[r2SCAN meta-GGA] tetragonal La2ScSi2 in #127: electron occupation of the 5d subshell per lanthanum atom = 2.3, centre of gravity of the occupied La 5d states with respect to the Fermi energy = -1.90 eV, electron occupation of the 4f subshell per lanthanum atom = 0.1, centre of gravity of the occupied La 4f states with respect to the Fermi energy = -1.45 eV, electron occupation of the 3d subshell per scandium atom = 1.6, centre of gravity of the occupied Sc 3d states with respect to the Fermi energy = -1.31 eV
[r2SCAN+rVV10] tetragonal EuMnBi2 in #139: principal component of the electric field gradient at the europium site = 1.03 ×10²¹ V/m², asymmetry parameter of the electric field gradient at Eu = 0.10, magnitude of the Eu quadrupole coupling constant = 22.4 MHz, highest-frequency Eu NQR line = 6.72 MHz, principal component of the electric field gradient at the manganese site = 1.04 ×10²¹ V/m², asymmetry parameter of the electric field gradient at Mn = 0.09